Computed values

Formula, Case, Functional, Remark, Result
"H at an interstitial site in low-density amorphous InGaZnO4, ρ = 5.24 g cm⁻³", "sample #1 (168 atoms), Fermi level at the CBM, relative to ½H2", HSE06, "a learned potential made the glass; the activation energy is too high, to judge by measurements", lowest formation energy plus long-range migration barrier (charge +1) 0.44 eV
gas-phase reaction CoCp(CO)(NCMe) → CoCp(NCMe) + CO, NCMe: acetonitrile, a collision-limit estimate on ωB97M-V//PBE0-D3(BJ), "not checked against measurements; unsure, as CCSD(T) disagrees; a ground state's spin is unsure", log10 of an upper bound on the high-pressure rate constant in s⁻¹ (200 °C) 8.9; log10 of an upper bound on the high-pressure rate constant in s⁻¹ (300 °C) 10.6; log10 of an upper bound on the high-pressure rate constant in s⁻¹ (400 °C) 11.8
hydroxylated α-cristobalite SiO2(101) with 4.9 single silanols per nm², "etch step (*CH2)(*O)2SiF + CH3F(g) → (*O)2SiF2 + *CH2(CH3) (CH3F breaking the Si-C back bond; CH2 in place of one of the site's O neighbours), 1.63 nm² supercell", ωB97M-V//r2SCAN+rVV10 with a CCSD(T) cluster correction, r2SCAN+rVV10 missed its lab check on barriers, activation barrier (from the adsorbed state) 3.55 eV; transition-state energy (relative to the separated reactants) 3.22 eV
the reaction Al(N(CH3)2)2* → Al(N(CH3)2)* + N(CH3)2* on Al-terminated Al3Ta(110), -, rev-vdW-DF2, -, Al-N distance in the transition state (breaking bond) 3.03 Å; magnitude of the transition state's imaginary frequency (rigid slab) 186 cm-1; net Bader charge on the adsorbate in the transition state -1.02 e; zero-point correction to the forward barrier -0.05 eV
the Σ11 (332)[1-10] symmetric tilt grain boundary in bcc Ta, -, RPBE, not checked against measurements, work of separation 3.89 J/m²
a single Ru adatom on W(110) with Cr in a quarter of its top layer, -, r2SCAN+rVV10, not checked against measurements; the slab's magnetism may be an artefact; the added element's arrangement is assumed, hopping diffusion barrier in the easiest direction 0.848 eV
Co5 adsorbed on single-layer 1T-HfS2, "lowest-energy structure found, unreacted with the surface", PBEsol, the same calculation in r2SCAN+rVV10 missed its lab check; rests on an intact structure that is metastable against reacting with the surface; the flat form isn't level, binding energy per atom against isolated adatoms (positive if bound) -0.09 eV; energy to detach one atom as an isolated adatom -0.16 eV; energy per atom relative to the bulk metal 1.06 eV; binding energy per atom against free atoms (positive if bound) 4.76 eV; energy to split into adsorbed clusters of 3 and 2 atoms -0.03 eV
wet-etch step in which aqueous F⁻ breaks the Ge-O bond of GeF3-OSiH3 (cluster model for SiGe oxide), "explicit solvation by 3 further H2O, 1 mol dm⁻³ etchant, by an associative mechanism", ωB97M-V/C-PCM//B3LYP-D4, this method missed its lab check, "Gibbs energy of the reactant complex relative to the separated reactants (25 °C) 47.8 kJ/mol; Gibbs energy of the first intermediate relative to the separated reactants (adduct, 25 °C) -68.1 kJ/mol; Gibbs energy of the second transition state relative to the separated reactants (Ge-F forms and 3 H transfers, 25 °C) -49.9 kJ/mol; Gibbs energy of the second intermediate relative to the separated reactants (adduct, 25 °C) -96.5 kJ/mol; Gibbs energy of the third transition state relative to the separated reactants (2 H transfers, 25 °C) -67.8 kJ/mol; Gibbs energy of the third intermediate relative to the separated reactants (adduct, 25 °C) -80.9 kJ/mol"